Calculated properties

compound, case, method, remark, result
reaction Ni(acac)2* → Ni(CH3C(O)CC(CH3)O)(acac)* + H* on Al/Ni-terminated NiAl(110) precovered with 11.0 H per nm², "1.64 nm² cell, acac: acetylacetonate", r2SCAN+rVV10//rev-vdW-DF2, the same calculation in rev-vdW-DF2 missed its lab check on clean surfaces' barriers, "activation energy (Ea) relative to the adsorbed reactant state 2.62 eV; ETS relative to the gas-phase reactant 0.48 eV; TS energy shift, covered minus clean surface, gas-referenced 0.63 eV"
"AlCl₃* → AlCl₂* + Cl* on Br-precovered, Al-terminated Al₃Ta(110) (7.2 Br/nm²)", slab cell with a surface area of 1.4 nm², RPBE//rev-vdW-DF2, "the surface itself rearranges; the layer has a lower arrangement that the search missed; may include a further rebuilding of the surface; the reactant is unbound in this method, so this means little", activation energy (Ea) relative to the adsorbed reactant state 0.76 eV
"loss of one H atom from adsorbed CH₃CH(CH₃)OH to the Ru(0001) surface, leaving CH₃CH(CH₃)O* and H*, at a PF₃ precoverage of 2.9 per nm²", slab cell with a surface area of 1.02 nm², optB88-vdW//rev-vdW-DF2, the same calculation in rev-vdW-DF2 missed its lab check on clean surfaces' barriers, "activation energy (Ea) relative to the adsorbed reactant state 0.84 eV; TS energy shift, covered minus clean surface, gas-referenced -0.16 eV"
"C₂H₅* → CH₃* + CH₂* on the Al/Cu-terminated η2-CuAl(001) surface, indexed with b < c < a", -, optB88-vdW//rev-vdW-DF2, the same calculation in rev-vdW-DF2 missed its lab check, activation energy (Ea) relative to the adsorbed reactant state 2.36 eV